Calculated properties

r²SCAN+rVV10//rev-vdW-DF2 gives PO on the (111) surface of rhodium (remark: the same calculation in rev-vdW-DF2 missed its lab check; the slab's lower magnetic state isn't used) a formation energy w.r.t. H2O(g) + PH3(g) + H2(g) of -2.43 eV.
PBEsol on r²SCAN geometries predicts that a vacancy of W in amorphous Ru46W28N26 (mean over sites) (remark: not checked against measurements; a learned potential made the glass; only 2 sites gave a value; sites were chosen for an easy hop of the host's atom) has a formation energy referenced to bulk W of 2.45 eV.
DFT-HSE06 gives V_O near the interface of orthorhombic Hf0.5Zr0.5O2 with its (100) face on amorphous SiO2 (0.6 Å into the amorphous SiO2 from interface 1, at a site bonded to 1 Hf + 1 Si, Fermi level at the VBM of orthorhombic Hf0.5Zr0.5O2, against O2 molecules) (remark: one site in one model; includes a wider rearrangement of the stack; not converged with the cell's size; not checked against measurements) a defect formation energy in charge state +2 of -3.34 eV.
DFT-HSE06 gives interstitial H in amorphous InGaZnO4 of low density (5.53 g/cm³) (mean over 4 sites with 1 In + 1 Ga around the hydroxyl's O, Fermi level at the conduction band minimum, against ½H2) (remark: a learned potential made the glass; not checked against measurements) a formation energy in charge state +1 of -0.62 eV.